Calculated properties

a-GaZnO (Ga:Zn = 5:1), Ga atom (with a share of the trapped electrons; neighbours O at 1.90, 1.90 and 1.95 Å; nearest metal Ga at 2.56 Å; 1.46 Å from the defect) at an O vacancy with one H 2.9 Å away (charge -1; as H on metal; the missing O was bonded to 3 Ga; the metals nearest to the vacant site are Ga at 1.5 Å, Ga at 1.6 Å, Ga at 2.1 Å, Ga at 3.1 Å and Ga at 3.5 Å) / LAK on r2SCAN geometries (remark: such values missed their lab check; a learned potential made the glass; metals trap two of the electrons) / gallium-71 quadrupolar coupling C_Q -15.9 MHz / electric field gradient asymmetry parameter 0.69